Calculated properties

Crystal  Symmetry  Case  Method  Remark  Result
reaction Fe(CO)(NO)(g) → Fe(CO)(g) + NO(g)  -  -  r2SCAN-D4//ωB97X-D3(BJ)  not checked against measurements; the double hybrid and the other functionals disagree; a ground state's spin is unsure  bond dissociation energy at 0 K 2.80 eV
amorphous oxide with a metal composition of In:Ga:Zn = 1:1:2  -  O atom (bonded to 2 In and 2 Zn; 2.62 Å from the defect) at an O vacancy holding one H (charge -1; as H on metal; the missing O was bonded to 2 Ga and 1 Zn; nearest metals Ga at 1.6 Å, Zn at 2.0 Å, In at 3.0 Å, Zn at 3.2 Å and Zn at 3.4 Å)  LAK on r2SCAN geometries  such values missed their lab check; a learned potential made the glass; it may ionize in a larger cell; metals trap two of the electrons, and in HSE06 such forms are almost never as stable as charge +1; includes a lasting rearrangement of the glass  quadrupole coupling C_Q of ¹⁷O -2.51 MHz
HfSiO4  I41/amd  Ge on Hf's site, charge -2  DFT (r2SCAN)  -  Bader charge of O (mean over 4 atoms 2.2 Å from the defect's centre) -1.49 e; Bader charge of O (mean over 4 atoms 2.5 Å from the defect's centre) -1.49 e; Bader charge of Si (mean over 2 atoms 3.0 Å from the defect's centre) 3.22 e; Bader charge of Hf (mean over 4 atoms 3.6 Å from the defect's centre) 2.73 e; Bader charge of Si (one atom 3.7 Å from the defect's centre) 3.21 e
Ti(NH)I4 adsorbed on N/Ti-terminated TiN(100)  -  -  rev-vdW-DF2  -  N-H bond length within the adsorbate 1.02 Å
a-Si3N4 surface bearing 4.3 NH2 groups and 4.3 NH groups per nm²  -  reaction W(CO)6 → WC6O6* (in which the surface's Si-N bond parts), 1.16 nm² cell, gas at 10 Pa  transition-state theory on r2SCAN+rVV10  this method missed its lab check on sticking probabilities; its edge-sharing tetrahedra may be unusually reactive; one patch of a glass that a learned potential made; the slab has a lower form  log10 of the prefactor of the reaction from the adsorbed state in s⁻¹ (250 °C) 11.3; log10 of the rate constant of the reaction from the adsorbed state in s⁻¹ (250 °C) -0.2
breakdown of Al(CH3)3Br already adsorbed on Al/Sc-terminated Al3Sc(111) into Al(CH3)2Br* and CH3*  -  -  rev-vdW-DF2  this method missed its lab check; an adsorbate has partly split; an earlier saddle may be higher  activation barrier from the adsorbed reactant 0.29 eV
B atom transfer from adsorbed BBB to the Si-terminated TaSi2(10-12) surface, leaving B2*  -  -  rev-vdW-DF2  not checked against measurements; the surface itself rearranges  reaction energy (each species adsorbed separately) -0.09 eV
Ru(0001) with a quarter monolayer of atomic oxygen adsorbed at hcp hollows in a (2×2) arrangement  -  surface Ru atom (bonded to 9 Ru, and to N of the adsorbate; 1.2 Å below the adsorbate-free surface's top heavy atom) beside intact adsorbed aniline, coverage 0.99 per nm²  r2SCAN+rVV10  -  shortest bond length Ru-Ru 2.58 Å; longest bond length Ru-Ru 2.73 Å; bond length Ru-N (to the adsorbate) 2.23 Å
Mo(110) surface, no adsorbates or surface termination groups  -  reaction Cu(acac)2 → Cu(acac)* + acac* (dissociative adsorption), 1.12 nm² cell  RPBE//r2SCAN+rVV10  r2SCAN+rVV10 missed its lab check on barriers; a higher saddle may lie on the way; a lower path may exist; crowded by its periodic images; the saddle covers only a later part of the step; the saddle may be that of another motion  activation barrier (from the start of the path) 0.07 eV; transition-state energy (relative to the separated reactants) -1.31 eV; reverse barrier 0.57 eV
reaction Co(Cp)* + O* → Co(cyclo[CCHCHCHCH])* + OH* on Co(0001)  -  -  harmonic transition-state theory on r2SCAN+rVV10//rev-vdW-DF2  the same calculation in rev-vdW-DF2 missed its lab check on barriers  log10 of the forward rate constant in s⁻¹ (200 °C, per site at unit coverages) 3.3; log10 of the forward rate constant in s⁻¹ (300 °C, per site at unit coverages) 4.9; log10 of the forward rate constant in s⁻¹ (400 °C, per site at unit coverages) 6.1; log10 of the backward rate constant in s⁻¹ (300 °C, per site at unit coverages) 7.2
amorphous oxide with a metal composition of In:Ga:Zn = 10:1:1  -  O atom (bonded to 3 In at 2.06 to 2.15 Å), defect-free, quenched sample 2  LAK on r2SCAN geometries  such values missed their lab check; a learned potential made the glass  quadrupole coupling C_Q of ¹⁷O 4.63 MHz
gas-phase reaction Te(NEtMe)2 → Te(NEtMe) + NEtMe  -  -  a collision-limit estimate on r2SCAN-D4//PBE0-D3(BJ)  not checked against measurements  log10 of an upper bound on the high-pressure rate constant in s⁻¹ (200 °C) 4.8; log10 of an upper bound on the high-pressure rate constant in s⁻¹ (300 °C) 7.6; log10 of an upper bound on the high-pressure rate constant in s⁻¹ (400 °C) 9.5